Calculated properties

Calculations on tetragonal Au$_3$In(1 0 0) surface (I4/mmm) (4.1 Å thick film) with PBE+D3(BJ) yield a vacuum work function of 4.36 eV.
With optB88-vdW, we obtain for a two-dimensional (2D) nanosheet of monoclinic HfSSe (P2/m) (N = 2 layers) a hole effective mass m$_h$* harmonically averaged over directions of 0.196 m0.
With PBE+D3, we obtain for orthorhombic SnGeSi(1 0 0) surface (Imm2) (8.3 Å thick hydrogen-passivated film) a calculated direct gap E$_g$,dir of 0.830 eV.
Calculations on orthorhombic PtPdGeSi (Pmn2$_1$) with DFT-LDA yield an electronic DOS in a window of about ±0.2 eV centered on the Fermi energy of 0.256 states/eV per atom.